DFT results

PET-OMat-S (machine-learned potential) predicts that C4CrMo2N2Nb3 [C2/m] (remark: not the ground state) has a B0 of 262 GPa. PET-MAD-S 1.6 (machine-learned potential) predicts that PdAu3Cu2In3 [P-62m] has a B0 of 94 GPa. PET-OMAD-S (machine-learned potential) predicts that Ag2S3Si [Cmc21] has a B0 of 62 GPa. PET-MAD-S 1.6 (machine-learned potential) predicts that HgAsP [P3m1] has a B0 of 23 GPa.